Computed values

Calculations on antimony on the tellurium site in cubic SnTe2 (Pa-3, no. 205) (1 out of 16) with PBEsol (remark: doubtful: the average over energy may be far from the value at the Fermi level itself, and can even change the other way) yield a density of states within about 0.4 eV of the Fermi energy of 0.328 states/eV per atom.

With PBEsol, we obtain for neutral copper on the germanium site in tetragonal Cu2Ge (P4/nmm, no. 129) (24 atoms per supercell) a density of states within about 0.4 eV of the Fermi energy of 0.347 states/eV per atom.

Calculations on P substituting for Ir in IrO2 (P42/mnm) (1 in 8) with HISS+SOC yield a density of states within about 0.4 eV of the Fermi energy of 0.121 states/eV per atom.

With optB88-vdW, we obtain for a neutral Au vacancy (site 4 of 5) in Au5GaSn4 (P1) (30-atom cell) a density of states within about 0.4 eV of the Fermi energy of 0.403 states/eV per atom.

With PBEsol, we obtain for hafnium on the yttrium site (14-fold site) in orthorhombic Y3CTe (Cmcm, no. 63) (1 out of 18) a density of states within about 0.4 eV of the Fermi energy of 0.741 states/eV per atom.

Calculations on a neutral strontium interstitial in hexagonal SrCu3Ge2 (P63/mmc, no. 194) (36 atoms per supercell) with SOGGA yield a density of states within about 0.4 eV of the Fermi energy of 0.383 states/eV per atom.

Calculations on beta-Nb2C with optPBE-vdW yield a density of states within about 0.4 eV of the Fermi energy of 0.507 states/eV per atom.

With PBEsol, we obtain for neutral selenium on the cadmium site in orthorhombic Pb2CdSe2Te (Immm, no. 71) (30 atoms per supercell) a density of states within about 0.4 eV of the Fermi energy of 0.137 states/eV per atom.

Calculations on monoclinic HfZrNb2Se6Te2 (Pm, no. 6) with LDA yield a density of states within about 0.4 eV of the Fermi energy of 0.517 states/eV per atom.

Calculations on Bi substituting for W (site 2 of 2) in WN (P63mc) (1 in 16) with r2SCAN yield a density of states within about 0.4 eV of the Fermi energy of 0.370 states/eV per atom.

With HSE06, we obtain for cadmium on the zinc site (8-fold site) in orthorhombic Ca2Ag4Zn3Al (C222, no. 21) (1 out of 9) (remark: doubtful) a density of states within about 0.4 eV of the Fermi energy of 0.343 states/eV per atom.

Calculations on platinum on the rhodium site (site 4 of 4) in tetragonal ScNb2Rh9 (P4/mmm, no. 123) (2.78% Pt doping) with HSE06 yield a density of states within about 0.4 eV of the Fermi energy of 0.466 states/eV per atom.